Calculated properties

Q: What does r2SCAN give for Si_In (site 1 of 4) in ordered In0.8Al0.2Sb (Cm) (substitution level 1/12)?
A: The calculated largest E_g near the Fermi energy is 0.256 eV and the calculated occupied-unoccupied gap is 0.000 eV.

Task: estimate the PBE result for CdSiMoO6 (P312).
Answer: calculated largest E_g near the Fermi energy 1.834 eV and calculated occupied-unoccupied gap 1.834 eV

Q: What does HSE06 give for neutral V_Si in α-cristobalite SiO2 (P4_12_12) (24-atom supercell)?
A: The calculated largest E_g near the Fermi energy is 3.720 eV, the calculated occupied-unoccupied gap is 2.141 eV, the net spin magnetization integrated over the cell is 4 Bohr magnetons and the maximum site-projected spin moment is 0.837 Bohr magnetons.
Measurements on undoped SiO2 (phase not stated) find a band gap of 9.0 eV (300 K).

Task: estimate the PBE0 result for Mg2ZnO3 (P-3m1) (+3% biaxial epitaxial strain on (0001), i.e. {111} referred to the cubic parent cell).
Answer: calculated largest E_g near the Fermi energy 5.372 eV and calculated occupied-unoccupied gap 5.372 eV